Computed values

r2SCAN with semicore states run on amorphous Ga-Zn oxide (Ga:Zn = 2:1), O atom (bonded to 2 Ga and 1 Zn at 1.83 to 1.91 Å), defect-free, quenched sample 7 (remark: such values missed their lab check; a learned potential made the glass) finished: electric quadrupole coupling constant C_Q of the O-17 nucleus = 3.99 MHz